We ran r2SCAN+rVV10 on C₁₅H₈F₃NO₂ in Cc and found that its electron density of states mass is 4.1 m_e, its effective density of conduction states at 300 K is 2.1e+20 per cm³, its distance to the next conduction band is 0.19 eV, its hole mass is 3.6 m_e, its hole density of states mass is 3.2 m_e and its effective density of valence states at 300 K is 1.4e+20 per cm³.

When C8F8 in I41/a is calculated with r2SCAN+rVV10, the electron density of states mass is 19 m_e, the effective density of conduction states at 300 K is 2e+21 per cm³, the distance to the next conduction band is 0.00 eV, the hole mass is 9.5 m_e, the hole density of states mass is 9.9 m_e and the effective density of valence states at 300 K is 7.8e+20 per cm³.

When K₃USb₃Se₈ in R3̄m is calculated with r2SCAN+rVV10, the electron density of states mass is 1.2 m_e, the effective density of conduction states at 300 K is 3.4e+19 per cm³, the distance to the next conduction band of its spin is 0.05 eV, the hole mass is 7.2 m_e, the hole density of states mass is 8.0 m_e and the effective density of valence states at 300 K is 5.7e+20 per cm³.

When Ag₂PtBr₆ in R3̄ is calculated with r2SCAN+rVV10, the electron density of states mass is 5.0 m_e, the effective density of conduction states at 300 K is 2.8e+20 per cm³, the distance to the next conduction band is 0.18 eV, the hole mass is 2.7 m_e, the hole density of states mass is 8.0 m_e and the effective density of valence states at 300 K is 5.6e+20 per cm³.

When SrVO(PO₄) in C2/c is calculated with r2SCAN+U, the electron density of states mass is 11 m_e, the effective density of conduction states at 300 K is 8.9e+20 per cm³, the distance to the next conduction band of its spin is 0.00 eV, the distance to the conduction bottom of the other spin is 1.29 eV, the hole mass is 0.90 m_e and the hole density of states mass is 4.6 m_e.

We ran r2SCAN+rVV10 on C₁₀H₈N₂O₂ in Pc and found that its electron density of states mass is 7.1 m_e, its effective density of conduction states at 300 K is 4.8e+20 per cm³, its distance to the next conduction band is 0.00 eV, its hole mass is 5.7 m_e, its hole density of states mass is 9.1 m_e and its effective density of valence states at 300 K is 6.9e+20 per cm³.

We ran r2SCAN meta-GGA on Cu₂CdSiSe₂S₂ in C2 and found that its electron density of states mass is 0.17 m_e, its effective density of conduction states at 300 K is 1.7e+18 per cm³, its distance to the next conduction band is 0.92 eV, its hole mass is 0.99 m_e, its hole density of states mass is 1.7 m_e and its effective density of valence states at 300 K is 5.4e+19 per cm³.

When LiBa₃IrO₆ in C2/c is calculated with r2SCAN meta-GGA, the electron density of states mass is 8.1 m_e, the effective density of conduction states at 300 K is 5.8e+20 per cm³, the distance to the next conduction band of its spin is 0.00 eV, the hole mass is 26 m_e, the hole density of states mass is 15 m_e and the effective density of valence states at 300 K is 1.4e+21 per cm³.

We ran r2SCAN meta-GGA on Li₂CaTiO₄ in I4̄2m and found that its electron density of states mass is 7.5 m_e, its effective density of conduction states at 300 K is 5.1e+20 per cm³, its distance to the next conduction band is 0.34 eV, its hole mass is 3.8 m_e, its hole density of states mass is 4.0 m_e and its effective density of valence states at 300 K is 2e+20 per cm³.

When Na₂CrH₂F₈ in C2/m is calculated with r2SCAN+U, the electron density of states mass is 20 m_e, the effective density of conduction states at 300 K is 2.2e+21 per cm³, the distance to the next conduction band of its spin is 2.47 eV, the distance to the conduction bottom of the other spin is 1.47 eV, the hole mass is 16 m_e and the hole density of states mass is 12 m_e.

We ran r2SCAN meta-GGA on KNa₃Al₄Ge₄O₁₆ in P2₁ and found that its electron density of states mass is 0.45 m_e, its effective density of conduction states at 300 K is 7.6e+18 per cm³, its distance to the next conduction band is 1.88 eV, its hole mass is 14 m_e, its hole density of states mass is 10 m_e and its effective density of valence states at 300 K is 8.1e+20 per cm³.

We ran r2SCAN+U+rVV10 on RbTl₂VBr₆ in R3̄ and found that its electron density of states mass is 3.2 m_e, its effective density of conduction states at 300 K is 1.5e+20 per cm³, its distance to the next conduction band of its spin is 1.36 eV, its distance to the conduction bottom of the other spin is 1.27 eV, its hole mass is 4.7 m_e and its hole density of states mass is 5.7 m_e.

We ran r2SCAN meta-GGA on Rb₂HgO₂ in I4/mmm and found that its electron density of states mass is 3.0 m_e, its effective density of conduction states at 300 K is 1.3e+20 per cm³, its distance to the next conduction band is 1.65 eV, its hole mass is 3.6 m_e, its hole density of states mass is 7.0 m_e and its effective density of valence states at 300 K is 4.7e+20 per cm³.

When Mg(NH3)2I2 in C2/m is calculated with r2SCAN+rVV10, the electron density of states mass is 0.31 m_e, the effective density of conduction states at 300 K is 4.4e+18 per cm³, the distance to the next conduction band is 0.65 eV, the hole mass is 1.2 m_e, the hole density of states mass is 1.9 m_e and the effective density of valence states at 300 K is 6.5e+19 per cm³.

We ran r2SCAN meta-GGA on BaNbO₂N in P4/mmm and found that its electron density of states mass is 0.83 m_e, its effective density of conduction states at 300 K is 1.9e+19 per cm³, its distance to the next conduction band is 0.07 eV, its hole mass is 0.35 m_e, its hole density of states mass is 0.43 m_e and its effective density of valence states at 300 K is 7e+18 per cm³.

We ran r2SCAN+rVV10 on RbLiNd₂Se₄ in Cmcm and found that its electron density of states mass is 0.68 m_e, its effective density of conduction states at 300 K is 1.4e+19 per cm³, its distance to the next conduction band is 0.00 eV, its hole mass is 1.2 m_e, its hole density of states mass is 2.1 m_e and its effective density of valence states at 300 K is 7.8e+19 per cm³.